rev-vdW-DF2 gives SiCl4 adsorbed on Si-terminated NbSi2(10-12) precovered with 3.3 N(CH3)2 per nm² (1.53 nm² cell) (remark: the search may have missed a lower arrangement of the layer) a net Bader charge of the adsorbate of -0.04 e, a ΔΦ (after minus before adsorption) of 0.08 eV and an upper end of the adsorbate's harmonic vibrational spectrum of 588 cm^-1. r2SCAN+rVV10 predicts that tert-butylacetylene dicobalt hexacarbonyl on bare Ti(0001) (coverage 0.84 per nm², intact) (remark: partly dissociated, with a bond stretched by over 18%; may include a change of the slab's magnetic state; the slab's magnetism is unchecked; the slab's magnetism is probably much exaggerated; at best metastable, as a reacted form is lower in r2SCAN+rVV10; some Bader basins are ill defined) has a net Bader charge of the adsorbate of -7.69 e.